With DFT (PBE), we obtain for a neutral C interstitial defect in FeCoNi in I4mm, #107 (27 atoms/cell) an average DOS within approximately ±0.4 eV of the Fermi level of 1.064 states/eV per atom, a spin polarization near E$_F$ of -56.09 %, a total magnetization of the cell of 41.19 μB and a largest atomic spin magnetic moment of 2.651 μB. Calculations on the V$_2$RuCoSi$_2$(100) surface in Pmn2$_1$, #31 (thickness t = 3.7 Å) with DFT (r2SCAN) yield an average DOS within approximately ±0.2 eV of the Fermi level of 0.948 states/eV per atom. Calculations on MgZnLa4O8 in Cmmm with PBE+D3+U yield a m$_e$* of 0.58 m_0. Calculations on the D019 WCo$_3$(0001) surface (thickness t = 6.1 Å) with DFT (PBE) yield an average DOS within approximately ±0.2 eV of the Fermi level of 0.981 states/eV per atom, a spin polarization near E$_F$ of -53.82 % and a largest atomic spin magnetic moment of 0.806 μB. With DFT (LDA), we obtain for the W$_2$Mo(001) surface in Fmmm, #69 (thickness t = 13.4 Å) a surface formation energy of 3.75 J m⁻². Calculations on SiC (silicon carbide) in P6$_3$/mmc, #194 with DFT (PBEsol) yield an average DOS within approximately ±0.2 eV of the Fermi level of 0.114 states/eV per atom. With DFT (PBEsol), we obtain for the (110) surface of HfTiO4 in I41/amd (7.1 Å film) a CBM depth below vacuum of 4.45 eV. Calculations on WMoSi4 in Pmmn with DFT (PBE) yield a computed band gap E$_g$ of 0.00 eV. Calculations on a 2D sheet of TiAsCl with DFT (PBEsol) (remark: doubtful) yield an E$_{vac}$ − E$_{VBM}$ of 4.99 eV. Calculations on substitutional Cs in fcc actinium (doped with 3.7% cesium) with SCAN (remark: doubtful) yield an average DOS within approximately ±0.4 eV of the Fermi level of 1.582 states/eV per atom. Calculations on ordered In$_{0.4}$Al$_{0.6}$As in Imm2, #44 with DFT (PBEsol) yield an incompressibility of 65 GPa. Calculations on the (11-20) surface of MgZnSe2 in P3m1 (8.3 Å film) with r2SCAN+D4 (remark: doubtful: it includes the strain energy of another functional's geometry) yield a surface formation energy of 0.50 J m⁻². Calculations on a 2D sheet of orthorhombic bismuth sulfide (1-layer) with DFT (LDA) yield an E$_{vac}$ − E$_{VBM}$ of 6.25 eV. With PET-OMat-S (machine-learned potential), we obtain for ordered Mg$_{0.2}$Cd$_{0.2}$Zn$_{0.6}$S in R3m, #160 a frequency of the lowest Γ-point optical mode (negative values denote imaginary frequencies) of 38.03 1/cm. With DFT (PBEsol), we obtain for the thortveitite-type indium disilicate(110) surface (thickness t = 10.4 Å) a mean distance to the closest neighbouring atom of 1.724 Å, a slab thickness d between the centres of the outermost atoms of 9.511 Å and a minimum nearest-neighbour distance of 1.623 Å. Calculations on ordered In$_{0.5}$Ga$_{0.5}$S$_{0.25}$Se$_{0.75}$ in Cm, #8 with r2SCAN+D3(BJ) yield an average interlayer spacing of 8.182 Å.